Calculated properties

* gaseous SiH3(dmae), name: (2-dimethylaminoethoxy)silane: G0W0@ωB97X-D3(BJ)//ωB97X-D3(BJ) E_B of occupied level 13 (numbered from the HOMO, degenerate levels grouped) 16.9 eV, E_B of occupied level 14 (numbered from the HOMO, degenerate levels grouped) 17.8 eV, E_B of occupied level 15 (numbered from the HOMO, degenerate levels grouped) 19.7 eV